Calculated properties

Within r2SCAN+rVV10, Hf₄CN₂S₂ [P3̄m1] is found to have a volume of 14.7 Å³ per atom. ZrCuGa [P6̄m2] was studied in r2SCAN meta-GGA, where its density equals 7.53 g/cm³, its cohesive energy equals 4.65 eV/atom and its states at Fermi level equals 0.243 per eV per atom.